First-principles data

Re$_{2}$Se$_{3}$Te (P3m1) | rev-vdW-DF2 | D$_{calc}$ 9.542 g/cm^3 | mean nearest-neighbour (NN) spacing 2.560 Å | unit-cell edge length a 3.367 Å | c 13.06 Å | mean Re-site bond distance (CN = 6) 2.582 Å
Ge$_{2}$SSe (R-3m) | DFT (PBEsol) | D$_{calc}$ 5.257 g/cm^3 | mean nearest-neighbour (NN) spacing 2.720 Å | unit-cell edge length a 3.856 Å | c 75.44 Å | mean Ge-site bond distance (CN = 6) 2.726 Å
alpha-SnCsI$_{3}$ (Pm-3m) | r2SCAN meta-GGA | D$_{calc}$ 4.316 g/cm^3 | mean nearest-neighbour (NN) spacing 3.380 Å | unit-cell edge length a 6.243 Å | mean Cs-site bond distance (CN = 12) 4.414 Å [measured: a = 6.219 Å (α, cubic perovskite, high-temperature phase, stable above 426 K)]
RhTa3O8 (P2/m) | DFT (PBE) | D$_{calc}$ 8.914 g/cm^3 | mean nearest-neighbour (NN) spacing 1.977 Å | unit-cell edge length a 4.843 Å | cell length b 3.065 Å | c 9.710 Å | conventional unit cell angle β 90.85 °
TiAlNb5Ru7 (Amm2) | DFT (PBE) | D$_{calc}$ 9.556 g/cm^3 | mean nearest-neighbour (NN) spacing 2.668 Å | unit-cell edge length a 3.089 Å | cell length b 4.420 Å | c 31.74 Å | mean Al-site bond distance (CN = 8) 2.684 Å
potassium barium tantalum oxide KBa$_{2}$Ta$_{3}$O$_{9}$ (P-3m1) | DFT (PBEsol) | D$_{calc}$ 8.356 g/cm^3 | mean nearest-neighbour (NN) spacing 2.184 Å | unit-cell edge length a 5.723 Å | c 7.012 Å | mean Ta-site bond distance (CN = 6) 2.024 Å
rock-salt SrTe (Fm-3m), +2.4% axial strain in the [001] direction | DFT (PBE) | D$_{calc}$ 4.621 g/cm^3 | mean nearest-neighbour (NN) spacing 3.352 Å | minimum first-shell coordination distance d$_{min}$ of Sr 3.352 Å | maximum first-shell bond length around strontium 3.442 Å | average Poisson strain -0.298 % [measured: unstrained SrTe (rock-salt, Fm-3m): density 4.83 g/cm³]
rock-salt RbCl (Fm-3m) | DFT (PBEsol) | D$_{calc}$ 2.867 g/cm^3 | mean nearest-neighbour (NN) spacing 3.272 Å | unit-cell edge length a 6.543 Å | mean Rb-site bond distance (CN = 6) 3.272 Å [measured: density 2800 kg/m³ (cubic, 298 K), a = 6.591 Å (NaCl type)]